Computed values

## clean TiN (100) facet, reaction Mo(PhEt)2 → C16H19Mo* + H* (by C-H scission, on the surface's metal atoms; Mo(PhEt)2 = bis(ethylbenzene)molybdenum) at a full inhibitor layer of butanal (bound by butanal → C4H7O* + ½ H2; 5.6 per nm²), less one molecule per cell,, 1.78 nm² supercell
rev-vdW-DF2//r2SCAN+rVV10 results
remark: not checked against measurements; from a constrained structure, not a true saddle
energy of the transition state with respect to the separated reactants: 1.85 eV

## clean Mo(110), reaction Al(iBu)3 → Al(iBu)2* + iBu* (Al(iBu)3 = triisobutylaluminium) at a full inhibitor layer of butanethiol (bound by BuSH → C4H9S* + ½ H2; 5.9 per nm²), less one molecule per cell,, 1.54 nm² supercell
optB88-vdW//r2SCAN+rVV10 results
remark: not checked against measurements; a surface atom is drawn up, over an unknown barrier; from a constrained structure, not a true saddle
energy of the transition state with respect to the separated reactants: 5.03 eV
transition-state energy relative to the adsorbed state: 6.02 eV
ΔETS = ETS(with inhibitor) − ETS(without inhibitor), best site on each surface: 7.56 eV

## bare W(110), reaction Hf(NMe2)4 → C8H23HfN4* + H* (by C-H scission; Hf(NMe2)4 = tetrakis(dimethylamido)hafnium) at a full inhibitor layer of butyltrihydroxysilane (bound by Si(nBu)(OH)3 → SiC4H11O3* + ½ H2; 5.4 per nm²), 1.48 nm² cell
rev-vdW-DF2//r2SCAN+rVV10 results
remark: not checked against measurements; from a constrained structure, not a true saddle; includes a rearrangement of the surface; other bonds change too; the inhibitors move aside, over an unknown barrier
energy of the transition state with respect to the separated reactants: 8.16 eV
transition-state energy relative to the adsorbed state: 8.65 eV
ΔETS = ETS(with inhibitor) − ETS(without inhibitor), best site on each surface: 11.20 eV

## amorphous HfO2 with 6.7 OH per nm², reaction Hf(NMe2)4 → HfC8H24N4(H)* (in which the surface's O-H bond parts, with what it took from the surface in brackets; Hf(NMe2)4 = tetrakis(dimethylamido)hafnium) at a full inhibitor layer of butanoic acid (bound by nPrCOOH + OH* → C4H7O2* + H2O; 5.0 per nm²), less one molecule per cell,, 1.19 nm² cell
HSE06-D3(BJ)//r2SCAN+rVV10 results
remark: not checked against measurements; one patch of a glass that a learned potential made
energy of the transition state with respect to the separated reactants: 0.35 eV
transition-state energy relative to the adsorbed state: 1.24 eV